DFT results

transition-state theory on r²SCAN+rVV10 gives the reaction N-H* + HfCp2Cl2 → N-Hf(C5H5)2Cl* + HCl (HfCp2Cl2 = dichlorobis(cyclopentadienyl)hafnium) at a full inhibitor layer of acetylacetone (enol) (bound by Hacac + NH2* → C5H7O2* + NH3; 3.4 per nm²) on amorphous Si3N4 with surface densities of 4.3 NH2 and 4.3 NH per nm² (1.16 nm² periodic slab, gas held at 10 Pa) (remark: not checked against measurements; from a constrained structure, not a true saddle; its edge-sharing tetrahedra may be unusually reactive; one patch of a glass that a learned potential made; the slab has a lower form; with estimated vibrations) a log10 of the prefactor of the reaction from the adsorbed state in s⁻¹ (250 °C) of 11.3 and a log10 of the rate constant of the reaction from the adsorbed state in s⁻¹ (250 °C) of -74.6. transition-state theory on r²SCAN+rVV10 predicts that the reaction [CHO2]* + Hf(NMe2)4 → NMe2* + [CHO2]Hf(NMe2)3 (Hf(NMe2)4 = tetrakis(dimethylamido)hafnium) at a full inhibitor layer of HCOOH (bound by HCOOH + OH* → CHO2* + H2O; 4.1 per nm²) on amorphous SiO2 with 4.1 OH per nm² (1.45 nm² cell, gas at 10 Pa) (remark: not checked against measurements; an unconfirmed saddle; one patch of a glass that a learned potential made; the slab has a lower form; with estimated vibrations) has a log10 of the prefactor of the reaction from the adsorbed state in s⁻¹ (250 °C) of 13.1 and a log10 of the rate constant of the reaction from the adsorbed state in s⁻¹ (250 °C) of 2.5.